Calculated properties

compound & symmetry & system & method & calculated smallest direct gap [eV] \\
\hline
In$_{2}$N$_{4}$ScY & #10 & +1% [100] uniaxial strain & GW (G0W0@PBE) & 2.947 \\